DFT results

Si_C-O_i in 4H-silicon carbide (P6_3mc) (4H polytype, charge -1, spin 1/2, on the hexagonal site of C, about Cs symmetry) was studied in hybrid DFT (HSE06) (remark: this charge is never the stable one), where its net spin on all the C atoms equals 0.20 electrons, its net spin on all the O atoms equals 0.14 electrons and its net spin on all the Si atoms equals 0.65 electrons.

C_O-Ta_Hf in baddeleyite-type hafnia (charge 0, spin 1/2, on the O site with 4 Hf at a mean 2.20 Å, about C1 symmetry) was studied in r2SCAN on HSE06 geometries (remark: this charge is never the stable one), where its net spin on all the C atoms equals 0.68 electrons, its net spin on all the Hf atoms equals 0.11 electrons, its net spin on all the O atoms equals 0.22 electrons and its net spin on all the Ta atoms equals -0.01 electrons.

Hg_C in cubic diamond (carbon) (charge -1, spin 1/2, about C3v symmetry) was studied in r2SCAN on HSE06 geometries, where its net spin on all the C atoms equals 0.85 electrons and its net spin on all the Hg atoms equals 0.15 electrons.